Computed values

With PBEsol, we obtain for a sheet of InGaSe2 (+0.75% biaxial strain in its plane) (remark: doubtful) an electron affinity of 4.32 eV.

Calculations on a two-dimensional crystal of Ba₃SnO₄ (+2% uniaxial strain along a shortest lattice vector, other dimensions held) with PW91 (remark: doubtful) yield an electron affinity of 2.47 eV.

Calculations on a two-dimensional crystal of HfZrAs₂I₂ with r2SCAN (remark: doubtful) yield an electron affinity of 3.61 eV.

Calculations on a two-dimensional crystal of tungsten ditelluride (WTe₂) with r2SCAN yield an electron affinity of 3.66 eV.

Calculations on a two-dimensional crystal of GST124 (GeSb₂Te₄) with WC (remark: doubtful) yield an electron affinity of 4.37 eV.

With HSE03, we obtain for a two-dimensional crystal of WSSe an electron affinity of 3.55 eV.

With r2SCAN, we obtain for a two-dimensional crystal of VW₂S₃Se₃ (remark: doubtful) an electron affinity of 5.66 eV.

With PBE, we obtain for a two-dimensional crystal of antimony trisulfide (Sb₂S₃) (+0.8% biaxial strain in its plane) an electron affinity of 4.48 eV.

Calculations on a two-dimensional crystal of indium monosulfide (InS) (+3% uniaxial strain along a shortest lattice vector) with r2SCAN+D3(BJ) yield an electron affinity of 4.42 eV.

With r2SCAN, we obtain for a two-dimensional crystal of Ga₂SeS an electron affinity of 3.78 eV.

With PBEsol, we obtain for a sheet of InGaTe2 (remark: doubtful) an electron affinity of 4.03 eV.

With PW91, we obtain for a two-dimensional crystal of SbGaSe₂Te (+0.5% biaxial strain in its plane) (remark: doubtful) an electron affinity of 4.47 eV.

Calculations on a two-dimensional crystal of Ge₂SeTe (+3% biaxial strain in its plane) with rev-vdW-DF2 yield an electron affinity of 3.99 eV.

Calculations on a two-dimensional crystal of TiSnS₄ with r2SCAN yield an electron affinity of 6.42 eV.

With PBEsol, we obtain for a sheet of AlN an electron affinity of 2.44 eV.

With LDA, we obtain for a two-dimensional crystal of gallium(II) sulfide (GaS) (+1.5% biaxial strain in its plane) an electron affinity of 4.50 eV.

With r2SCAN+rVV10, we obtain for a two-dimensional crystal of SnSSe an electron affinity of 5.30 eV.

With rSCAN, we obtain for a two-dimensional crystal of PbGeAs₂ (on the lattice of PbSiAs2) (remark: doubtful) an electron affinity of 3.93 eV.

Calculations on a two-dimensional crystal of chromium germanium telluride (CrGeTe₃) (+2.4% biaxial strain in its plane) with PBE yield an electron affinity of 4.61 eV.

With LDA, we obtain for a two-dimensional crystal of cadmium chloride (CdCl₂) (+1.6% biaxial strain in its plane) an electron affinity of 4.12 eV.

With HSE06, we obtain for a two-dimensional crystal of InGaNb₂S₄Se₄ (remark: doubtful) an electron affinity of 5.20 eV.

With PBE, we obtain for a two-dimensional crystal of tungsten disulfide (WS₂) (-0.5% biaxial strain in its plane) an electron affinity of 3.82 eV.

Calculations on a two-dimensional crystal of PtZrTiS₆ with r2SCAN yield an electron affinity of 5.26 eV.

With HSEsol, we obtain for a two-dimensional crystal of SnGeSe₄ (-1.2% biaxial strain in its plane) (remark: doubtful: the step to a band edge, which was taken from another method's bands, may not hold here) an electron affinity of 5.37 eV.